Computed values

zinc-blende boron nitride, Zn dopant on a B site, charge +1, spin 1, about C3v symmetry, nucleus: B with 4 N at 1.52 to 1.57 Å, 1.52 Å from the atom with the most spin, mean of 3 alike
functional: HSE06
remark: in a test radical the isotropic part was over 25% off the all-electron value
isotropic hyperfine parameter a for ¹¹B: -6.75 MHz
dipolar hyperfine coupling T of ¹¹B (A∥ = a_iso + 2T): 0.53 MHz